Calculated properties

[PET-OMAD-S+D3(BJ) (machine-learned potential)] rock salt NaBr in Fm-3m, +2% uniaxial strain along [110], other dimensions held: elastic strain energy = 1.223 meV per atom, uniaxial stress σ (positive in tension) = 0.785 GPa
[r²SCAN+SOC] Pb2Sn2SSe3 in Pmm2, +0.75% uniaxial strain along [010]: elastic strain energy = 0.556 meV per atom, uniaxial stress σ (positive in tension) = 0.851 GPa